DFT results

When an unsaturated bond on a Si atom bonded to three other Si atoms, close to the interface of HfSiO4 on Si(001) (0.6 Å into the Si from interface 1, the upper (001) face of Si against HfSiO4, total charge 0, reaction: Si• + H2S → Si-SH + H) is calculated with RPBE (remark: one path at one site in one model; the released atom ends up bonded, not free; an end point may not be fully relaxed; not checked against measurements), the final-state energy relative to the isolated neutral dangling bond and gas-phase H2S is 1.51 eV. We ran LC-ωPBE on an unsaturated bond on a Si atom bonded to three other Si atoms, close to the interface of HfO2 on Si(001) (0.7 Å into the Si from interface 2, the lower (001) face of Si against HfO2, total charge 0, reaction: Si• + H2S → Si-SH + H) (remark: one path at one site in one model; the released atom ends up bonded, not free; not checked against measurements) and found that its final-state energy relative to the isolated neutral dangling bond and gas-phase H2S is -0.21 eV. We ran HISS on a threefold-coordinated Si atom bonded to two O and one Si near the interface of SiO2 on Si0.75Ge0.25(110) strained to the in-plane lattice constant of Si (1.4 Å into the amorphous SiO2 from interface 1, total charge 0, reaction: Si• + H2S → Si-SH + H) (remark: one path at one site in one model; the bonds that change differ from those named; the released atom ends up bonded, not free; an end point may not be fully relaxed; not checked against measurements) and found that its final-state energy relative to the isolated neutral dangling bond and gas-phase H2S is -0.66 eV.